Calculated properties

## diamond cubic Si (Fd-3m), Al on Si's site next to Pt on Si's site, charge 0, spin 1/2, about C1 symmetry, nucleus: Si with 4 Si at 2.34 to 2.35 Å, 6.12 Å from the atom with the most spin, mean of 2 alike
PBEsol on HSE06 geometries results
atomic spin population (Voronoi partitioning): 0.034 electrons

## 4H-SiC, Mn-for-Si substitution, 4H polytype, charge -2, spin 5/2, on the hexagonal site of Si, about C3v symmetry, nucleus: Si with 4 C at 1.82 to 1.90 Å, 3.08 Å from the atom with the most spin, mean of 3 alike
PBEsol on HSE06 geometries results
atomic spin population (Voronoi partitioning): 0.025 electrons